First-principles data

bare aluminum (111) substrate, band of the C-H stretch of CH bonded to Al and two C (mixed with the C-H stretch of CH bonded to two C; one mode per cell) at the reacting site after the step RuCp2 → Ru(C5H5)* + C5H5*, cell area 1.1 nm² by GGA-PBEsol (remark: the product may have lower forms) => average bond length for the stretching mode 1.095 Å